| Crystal | System | Theory | Remark | Result |
|---|---|---|---|---|
| amorphous Al₂O₃ with 7.2 OH per 100 Å² of surface | reaction O-[C2H6ClSi]* + MoO2Cl2 → O-MoO2Cl* + [C2H6ClSi]Cl at a full inhibitor layer of dichlorodimethylsilane (bound by SiMe2Cl2 + H* → SiC2H6Cl* + HCl; 3.6 per nm²), 1.11 nm² surface unit cell, gas-phase pressure of 10 Pa | transition-state theory on rev-vdW-DF2//r2SCAN+rVV10 | not checked against measurements; one patch of a glass that a learned potential made; the slab has a lower form; with estimated vibrations | log10(r_net / s⁻¹) per site at 250 °C, competing reactions neglected -18.4; log10(r_net / s⁻¹) per site at 400 °C, competing reactions neglected -14.4; log10(r_net / s⁻¹) per site at 550 °C, competing reactions neglected -11.8 |
| amorphous InGaZnO_x (In/Ga/Zn molar ratio 2/1/1) | Zn atom (bonded to 4 O; 3.32 Å from the defect) at interstitial H (charge -1; as H on metal; nearest metals Zn at 1.6 Å, Ga at 1.8 Å, In at 3.0 Å, In at 3.2 Å and Zn at 3.3 Å) | r2SCAN | such values missed their lab check; a learned potential made the glass; usually not the lowest form at this charge | ⁶⁷Zn NMR quadrupolar coupling parameter C_Q -18.1 MHz; η_Q 0.39 |